Computed values

When Ag2CdS2 (space group P21/c, No. 14) is calculated with r2SCAN, the bulk modulus is 68 GPa.

We ran MACE-MPA-0 (machine-learned potential) on Sr2NiAu (space group P63/mmc, No. 194) and found that its bulk modulus is 26 GPa.

We ran MACE-MPA-0+D3(BJ) (machine-learned potential) on AgIn4AlSe8 (space group P-42m) and found that its bulk modulus is 34 GPa.

When Ca2Au3Ga (space group R-3m, No. 166) is calculated with HSE06, the bulk modulus is 75 GPa.

We ran PET-OMat-S (machine-learned potential) on GaSc4N5 (space group R-3m) and found that its bulk modulus is 198 GPa.

When SnTaPt2Se8 (space group P2/m, No. 10) is calculated with rVV10, the bulk modulus is 39 GPa.

We ran EAM (force field) on Co2Pd2Ni3 (space group Imm2, No. 44) and found that its bulk modulus is 159 GPa.

When Cu7Cd (space group Fm-3m, No. 225) (at the lattice parameters of Cu7In) is calculated with HSE06, the bulk modulus is 107 GPa.

When Ga7As4Sb3 (space group R3, No. 146) is calculated with PBEsol, the bulk modulus is 61 GPa.

When C2H7N3S2 (space group P-1) is calculated with rVV10, the bulk modulus is 24 GPa.

We ran r2SCAN on Hf4Si2CP (space group P-3m1, No. 164) and found that its bulk modulus is 152 GPa.

When V4C2InSn (space group P-6m2, No. 187) (at the lattice parameters of V4C2SnGe) is calculated with PBEsol, the bulk modulus is 204 GPa.